DFT results

* a free-standing (111) film of 3 cation layers cut from monoclinic (P21/c) HfO2, with 4 × (O replaced by 2 F) on each face per 49 Å² cell: r2SCAN+rVV10 (remark: not checked against measurements) mean bond distance from surface O to its 3 nearest-neighbor cations 2.07 Å, avg. Bader charge of surface O (CN = 3) -1.29 e, mean bond distance from surface O to its 4 nearest-neighbor cations 2.21 Å, avg. Bader charge of surface O (CN = 4) -1.34 e
* freestanding (101)-oriented ZrO2 thin film 8 cation layers thick, cut from the ferroelectric orthorhombic Pca2_1 phase, polar axis c, with 3 NH3 taken up on each face per 37 Å² cell: r2SCAN+rVV10 (remark: not checked against measurements; it may have no barrier to the lower form; only metastable) mean bond length of oxygen with 3 cation neighbours on the negatively polarised face 2.12 Å, average Bader charge of O bonded to 3 cations at the negative polar face -1.33 e, average M–OH bond length for OH attached to 1 metal center at the P− surface 2.14 Å, Bader charge averaged over OH species bonded to 1 cation at the surface with negative bound charge -0.73 e